Simulation summary

[DFT-r2SCAN] La4AuGeO (Cmcm, no. 63): Ge 4s orbital occupancy per atom = 1.4, DOS-weighted average of E − EF over occupied Ge 4s states = -7.93 eV, Ge 4p orbital occupancy per atom = 3.1, DOS-weighted average of E − EF over occupied Ge 4p states = -1.78 eV, O 2p orbital occupancy per atom = 4.7, DOS-weighted average of E − EF over occupied O 2p states = -5.42 eV